Au2ScGaO4 (P2/m) by r2SCAN+rVV10 => average volume per atom 12.8 Å³/atom
LaSiI (P3̄m1, trigonal) by vdW-DF3-opt2 => average volume per atom 30.0 Å³/atom
Th₂AuSi₃ (Imm2, orthorhombic) by r2SCAN+rVV10 => average volume per atom 21.2 Å³/atom
CaLa₃AlSi₅ (Amm2, orthorhombic) by DFT-r2SCAN => average volume per atom 23.4 Å³/atom
BaIn3I5 (Cmcm) by r2SCAN+rVV10 => average volume per atom 41.4 Å³/atom
Ti5Sn3H8 (P4/mmm) by DFT-r2SCAN => average volume per atom 11.3 Å³/atom
NaTlCdF6 (Imm2) by DFT-r2SCAN => average volume per atom 13.0 Å³/atom
SrNi₂ (Fd3̄m, cubic) by DFT-PBE => average volume per atom 17.1 Å³/atom
TlCrVO₇ (P1, triclinic) by r2SCAN+U => average volume per atom 15.9 Å³/atom
YCoNi (Imma, orthorhombic) by DFT-r2SCAN => average volume per atom 15.3 Å³/atom
LiIrSe₂ (P3̄m1, trigonal) by r2SCAN+rVV10 => average volume per atom 17.8 Å³/atom
Pb₂HfO₆ (Pbcn, orthorhombic) by HSE06+D3 => average volume per atom 12.8 Å³/atom
CsBaBiF₆ (P2₁/m, monoclinic) by DFT-r2SCAN => average volume per atom 19.9 Å³/atom
NdNiGe (P4/nmm, tetragonal) by DFT-r2SCAN => average volume per atom 19.9 Å³/atom
LiRhF4 (P21/c) by DFT-HSE06 => average volume per atom 11.2 Å³/atom
KBa₂AlTe₄ (I4̄2m, tetragonal) by r2SCAN+rVV10 => average volume per atom 35.8 Å³/atom